First-principles data

Compound, Symmetry, Case, Functional, Adsorption energy of OH by HSE06+D4 [eV]
TiO2(B), C2/m, "(001)-oriented surface, slab: large", the study of adsorption in HSE06+D4 (starting from r2SCAN's structures), 2.30
Mg12Zn7Al2, Cmmm, (001) surface, the study of adsorption in HSE06+D4 (starting from r2SCAN's structures), -1.39
Ca4Hf3O10, Pbca, "(001) surface, slab: large", the study of adsorption in HSE06+D4 (starting from r2SCAN's structures), 1.31
rhombohedral HfMgO3, R-3, "(0001)-oriented surface, slab: large", the study of adsorption in HSE06+D4 (starting from r2SCAN's structures), 2.09
GaAl3O6, R-3c, "(0001) surface, slab: large", the study of adsorption in HSE06+D4 (starting from r2SCAN's structures), 1.36
cubic YLa3O6, Ia-3, (111)-oriented surface, the study of adsorption in HSE06+D4 (starting from r2SCAN's structures), 0.89
triclinic CoMg5Cu3O9, P-1, (40-1)-oriented surface, the study of adsorption in HSE06+D4 (starting from r2SCAN's structures), 1.09
monoclinic CdCuGeO4, P2_1/c, "(010)-oriented surface, slab: large", the study of adsorption in HSE06+D4 (starting from r2SCAN's structures), 1.24
layered perovskite Ti2Sm2O7, -, (001)-oriented surface, the study of adsorption in HSE06+D4 (starting from r2SCAN's structures), 1.89
wolframite-type TaScO4, P2/c, "(010)-oriented surface, slab: large", the study of adsorption in HSE06+D4 (starting from r2SCAN's structures), 1.98
monoclinic V4Ba3O13, C2/c, (100)-oriented surface, the study of adsorption in HSE06+D4 (starting from r2SCAN's structures), 2.38
epsilon-Bi2O3, -, "(110)-oriented surface, slab: large", the study of adsorption in HSE06+D4 (starting from r2SCAN's structures), 1.92
orthorhombic Ta2Ti2CrAlO12, Cmmm, "(100)-oriented surface, slab: large", the study of adsorption in HSE06+D4 (starting from r2SCAN's structures), 1.05
orthorhombic Y2Mo3O12, Pbcn, (100) surface, the study of adsorption in HSE06+D4 (starting from r2SCAN's structures), 2.10